Calculated properties

crystal & space group & method & result \\
\hline
defect stannite zinc selenogallate & - & r2SCAN meta-GGA & avg. Bader charge (Zn) 0.81 e; avg. Bader charge (Ga) 1.08 e; avg. Bader charge (Se) -0.74 e \\
Y5O4(TeO3)2Br3 & C2/m & r2SCAN meta-GGA & avg. Bader charge (Y) 2.25 e; avg. Bader charge (Te) 2.34 e; avg. Bader charge (Br) -0.73 e; avg. Bader charge (O) -1.37 e \\
Y2Co3Ru & R-3m & r2SCAN meta-GGA & avg. Bader charge (Y) 1.50 e; avg. Bader charge (Co) -0.60 e; avg. Bader charge (Ru) -1.21 e \\
CaMn2O4 & Pnma & r2SCAN+U & avg. Bader charge (Ca) 1.57 e; avg. Bader charge (Mn) 1.80 e; avg. Bader charge (O) -1.29 e \\
Ba6Sc2W3O18 & R-3m & r2SCAN meta-GGA & avg. Bader charge (Ba) 1.61 e; avg. Bader charge (Sc) 2.09 e; avg. Bader charge (W) 3.09 e; avg. Bader charge (O) -1.28 e \\
YSn3 & Amm2 & r2SCAN meta-GGA & avg. Bader charge (Y) 1.53 e; avg. Bader charge (Sn) -0.51 e \\
NaLi2BP2O8 & P-1 & r2SCAN meta-GGA & avg. Bader charge (Na) 0.90 e; avg. Bader charge (Li) 0.91 e; avg. Bader charge (B) 2.46 e; avg. Bader charge (P) 3.89 e; avg. Bader charge (O) -1.62 e \\
Na3AlTe3 & P21/c & r2SCAN+rVV10 & avg. Bader charge (Na) 0.85 e; avg. Bader charge (Al) 2.00 e; avg. Bader charge (Te) -1.52 e \\
FeCo6Ga & P-6m2 & r2SCAN meta-GGA & avg. Bader charge (Fe) 0.29 e; avg. Bader charge (Co) -0.07 e; avg. Bader charge (Ga) 0.10 e \\
Ti6Sn2N & P-3m1 & r2SCAN meta-GGA & avg. Bader charge (Ti) 0.88 e; avg. Bader charge (Sn) -1.66 e; avg. Bader charge (N) -1.93 e \\
NbSb3O8 & Pc & r2SCAN meta-GGA & avg. Bader charge (Nb) 2.92 e; avg. Bader charge (Sb) 2.40 e; avg. Bader charge (O) -1.27 e \\
ErPtZn & Pnma & r2SCAN meta-GGA & avg. Bader charge (Er) 1.67 e; avg. Bader charge (Pt) -1.76 e; avg. Bader charge (Zn) 0.09 e \\
Sr2Pt3AuBi4 & P-4m2 & r2SCAN+rVV10 & avg. Bader charge (Sr) 1.46 e; avg. Bader charge (Pt) -1.09 e; avg. Bader charge (Au) -0.71 e; avg. Bader charge (Bi) 0.27 e \\
Sc5CoRu4 & P4/mmm & r2SCAN meta-GGA & avg. Bader charge (Sc) 1.47 e; avg. Bader charge (Co) -1.26 e; avg. Bader charge (Ru) -1.52 e \\
NiP3O9 & P212121 & r2SCAN+U & avg. Bader charge (Ni) 1.66 e; avg. Bader charge (P) 3.88 e; avg. Bader charge (O) -1.48 e \\
CaMgSn2Se4 & P2/m & r2SCAN+rVV10 & avg. Bader charge (Ca) 1.47 e; avg. Bader charge (Mg) 1.67 e; avg. Bader charge (Sn) 0.97 e; avg. Bader charge (Se) -1.27 e \\
Li3NpSn2S6 & C2/m & r2SCAN meta-GGA & avg. Bader charge (Li) 0.91 e; avg. Bader charge (Np) 2.00 e; avg. Bader charge (Sn) 1.20 e; avg. Bader charge (S) -1.19 e \\
ZnIn2SnO6 & R3 & r2SCAN meta-GGA & avg. Bader charge (Zn) 1.37 e; avg. Bader charge (In) 1.97 e; avg. Bader charge (Sn) 2.52 e; avg. Bader charge (O) -1.30 e \\
La3FeAl3Si2 & P-62m & r2SCAN meta-GGA & avg. Bader charge (La) 1.31 e; avg. Bader charge (Fe) -1.19 e; avg. Bader charge (Al) 0.28 e; avg. Bader charge (Si) -1.79 e \\
Ni2PtSe4 & P-1 & r2SCAN meta-GGA & avg. Bader charge (Ni) 0.43 e; avg. Bader charge (Pt) 0.12 e; avg. Bader charge (Se) -0.24 e \\
Ba6Y3Cu9O20 & Pmmm & r2SCAN meta-GGA & avg. Bader charge (Ba) 1.55 e; avg. Bader charge (Y) 2.24 e; avg. Bader charge (Cu) 1.03 e; avg. Bader charge (O) -1.26 e \\
Mn2NbTe3 & P21/m & r2SCAN+rVV10 & avg. Bader charge (Mn) 0.65 e; avg. Bader charge (Nb) 0.97 e; avg. Bader charge (Te) -0.76 e \\
CaPd3Sb2 & C2/m & r2SCAN meta-GGA & avg. Bader charge (Ca) 1.42 e; avg. Bader charge (Pd) -0.50 e; avg. Bader charge (Sb) 0.03 e \\
C10H8BCl2N2 & P-1 & r2SCAN+rVV10 & avg. Bader charge (C) 0.17 e; avg. Bader charge (H) 0.09 e; avg. Bader charge (B) 2.17 e; avg. Bader charge (N) -1.57 e; avg. Bader charge (Cl) -0.72 e \\